DFT (r2SCAN) predicts that Li2TaNbO6 (Fm-3m) (at 10 GPa) has a cell parameter a of 7.751 angstrom, a ρ of 5.473 g/cm3, an average distance from each atom to its closest neighbor of 2.097 angstrom, a min. Li–1NN distance of 2.740 angstrom, a distance from Li to its farthest first-shell neighbor of 2.740 angstrom and a (V − V_0)/V_0 of -4.294 %.
In experiments on unstrained Cu2HgI4 (tetragonal (red), I-42m), the density is 6.116 g/cm³. In experiments on unstrained Cu2HgI4 (β (low-temperature, tetragonal), I-42m), a = 6.09 Å (X-ray diffraction). DFT-PBE gives tetragonal Cu2HgI4 ([110] axis strained uniaxially by -1.2%) a cell parameter a of 6.117 angstrom, a length of lattice vector c of 13.00 angstrom, a ρ of 5.702 g/cm3, an average distance from each atom to its closest neighbor of 2.668 angstrom, a min. Cu–1NN distance of 2.630 angstrom and a distance from Cu to its farthest first-shell neighbor of 2.633 angstrom.
DFT-PBE gives Tb2Mn12P7 (P-6) a cell parameter a of 9.291 angstrom and a length of lattice vector c of 3.604 angstrom.
DFT-PBE gives MgHg3Ge2Se8 (C2) a cell parameter a of 8.228 angstrom, a unit-cell parameter b of 11.54 angstrom, a length of lattice vector c of 8.232 angstrom, a ρ of 5.960 g/cm3, an average distance from each atom to its closest neighbor of 2.492 angstrom and a conventional-cell β of 90.00 degrees.
DFT-PBEsol predicts that RuCoPtAg (Pmmm) (at a pressure of 3 GPa) has a cell parameter a of 3.723 angstrom, a unit-cell parameter b of 3.813 angstrom, a length of lattice vector c of 3.897 angstrom, a ρ of 13.90 g/cm3, an average distance from each atom to its closest neighbor of 2.665 angstrom and a min. Ru–1NN distance of 2.665 angstrom.
DFT (r2SCAN) gives ZnInGaTe4 (C2) ((001) plane strained biaxially by +3%) a cell parameter a of 8.473 angstrom, a unit-cell parameter b of 12.72 angstrom, a length of lattice vector c of 6.105 angstrom, a ρ of 5.310 g/cm3, an average distance from each atom to its closest neighbor of 2.691 angstrom and a min. In–1NN distance of 2.832 angstrom.
DFT-PBE predicts that Er3Fe7C2 (P63/mmc) has a cell parameter a of 5.110 angstrom and a length of lattice vector c of 13.88 angstrom.
Experimentally, HgIn2Te4 (defect chalcopyrite, I-4) has a density of 6.3 g/cm³ (structure assignment marked uncertain). DFT (r2SCAN) gives HgIn2Te4 (C2) a cell parameter a of 8.990 angstrom, a unit-cell parameter b of 12.56 angstrom, a length of lattice vector c of 6.358 angstrom, a ρ of 6.151 g/cm3 and an average distance from each atom to its closest neighbor of 2.824 angstrom.